With r²SCAN, we obtain for the I interstitial in platinum dialuminide in Fm-3m (most stable site, I takes a site of Pt and pushes that atom out, I next to 8 Al and 1 Pt, host Pt displaced off the lattice sites) a nearest I–Al separation of 2.84 Å, a nearest I–Pt separation of 3.38 Å and a distance from I to the nearest ideal Pt lattice site (vacant) of 0.39 Å.